* gas-phase dissociation PtHMe3⁻ → PtHMe2 + CH3⁻: ωB97M-V//ωB97X-D3(BJ) (remark: not checked against measurements) dissociation energy at 0 K 3.35 eV
* Al–Cd pair (neutral atoms, isolated), lowest-lying electronic state obtained: scalar-relativistic r2SCAN HOMO eigenvalue at an interatomic distance of 1.8 Å -4.30 eV, HOMO eigenvalue at an interatomic distance of 2 Å -4.10 eV, HOMO eigenvalue at an interatomic distance of 2.2 Å -3.91 eV, HOMO eigenvalue at an interatomic distance of 2.4 Å -3.74 eV, HOMO eigenvalue at an interatomic distance of 2.6 Å -3.61 eV
* removal of a neutral H₂O fragment from NbCl₅(OH₂)⁺ in vacuum to leave NbCl₅⁺: ωB97M-V//ωB97X-D3(BJ) (remark: not checked against measurements) dissociation energy at 0 K 1.11 eV
* La substituting for Hf paired with an O vacancy at the 180° domain wall on (010) in polar orthorhombic (Pca2₁) HfO₂, sign change of the tetragonal order parameter at a locally Pbca wall, polar sheets in register, charge +1 defect at (x, y, z) = (0, 0, 0) and (-0.25, -0.25, 0.25) of the nonpolar parent cell, 3-fold O site, one such defect every 53 Å² of wall, O crosses the metal plane during wall migration: HSE06 on r2SCAN+rVV10 geometries (remark: not checked against measurements; uncorrected for its images' field, which can attract the wall) migration barrier for the domain-wall step through the defect, easier direction 0.603 eV, barrier to the wall stepping through the defect in the less favourable direction 0.658 eV, E_a for domain-wall motion past the defect (overall, easy direction) 1.176 eV, largest overall uphill energy for the domain wall to get past the defect, harder of the two directions 1.207 eV
* IrOCl₄ → IrOCl₃ + Cl (gas phase): r2SCAN-D4//ωB97X-D3(BJ) (remark: not checked against measurements) bond strength (BDE, 0 K) 1.76 eV
* gaseous BH2I, name: iodoborane: PBE0-D3(BJ)//ωB97X-D3(BJ) (remark: not checked against measurements) vertical electron affinity 0.45 eV, adiabatic electron affinity (AEA) 0.66 eV, vertical detachment energy of the anion 1.16 eV
* an antiparallel bilayer of boron phosphide on WS2 in AbA Ba stacking, sites lettered from the bottom, anions in capitals, strained to a common lattice: optB86b-vdW (remark: not checked against measurements; sensitive to the choice of valence shells) interlayer separation measured between the facing planes of atoms 3.474 angstrom
* IrIn₃ (Pnma, No. 62), after r2SCAN structural relaxation, unit cell with c < a < b: LAK + Boltzmann transport with a constant mean free path (remark: the same calculation in r2SCAN missed its lab check) ordinary Hall coefficient R_0 at 295 K in a weak field parallel to a (negative for electron-like carriers) -0.258 ×10⁻¹⁰ m³/C, ordinary low-field Hall coefficient R_H for B ∥ b at 295 K (negative for electrons) 2.23 ×10⁻¹⁰ m³/C, weak-field ordinary Hall constant at 295 K for a c-axis field (positive if hole-like) 4.04 ×10⁻¹⁰ m³/C, orientationally averaged weak-field ordinary Hall coefficient at 295 K 2.00 ×10⁻¹⁰ m³/C
* In-Ga-Zn oxide (amorphous, 2:2:1 metal atomic ratio), In atom (bonded to 5 O at 2.10 to 2.26 Å), defect-free, melt-quenched sample 8: HSE06 on r2SCAN geometries (remark: such values missed their lab check, which had only other elements; a learned potential made the glass) ¹¹⁵In quadrupolar coupling constant C_Q 204 MHz
* subsurface fluorine occupying an interstitial position in Cu(111), weakest-bound F at 9.9 atoms/nm² (5/cell), most stable site at 2.15–4.3 Å depth, others still adsorbed: BEEF-vdW on rescaled rev-vdW-DF2 geometries (remark: the same calculation in rev-vdW-DF2 missed its lab check on pure metals; a host atom moved far off its site; metastable, as a structure with a displaced host atom lies lower) energy referenced to fluorine adsorbed on the surface 1.88 eV
* non-crystalline SiO₂ with 4.1 surface OH groups per square nanometer, reaction WF6 → WF5* + F* at a full inhibitor layer of acetic acid (bound by AcOH + OH* → C2H3O2* + H2O; 3.4 per nm²), 1.45 nm² slab cell, gas phase at 10 Pa: transition-state theory on HSE06-D3(BJ)//r2SCAN+rVV10 (remark: not checked against measurements; one patch of a glass that a learned potential made; the slab has a lower form; with estimated vibrations) log10 of the surface reaction rate constant relative to the adsorbed state, k in s⁻¹, T = 400 °C 2.0
* fluorinated wurtzite ZnO(10-10), with 11.9 F per nm², Mo atom (in ClMoO2; bonded to 2 O and Cl, and to O and F of the surface) of reacted MoO2Cl2 (split into ClMoO2 (on F, O and Zn) and Cl (on Zn)), coverage 0.75 per nm²: PBEsol ΔSCF on r2SCAN+rVV10 geometries (remark: its lab check passed, but had no case like this; the surface is metastable, as it has a lower form; its calibration, in a metal, may not carry over; other products may be lower; less sure, as electrons probably drifted into a level that the hole pulls down; functionals disagree widely; less sure for a transition metal in a compound) Mo 3d5/2 core-electron binding energy (CEBE) from the adsorbate-free substrate's vacuum level on a scale anchored to one measured line 238.62 eV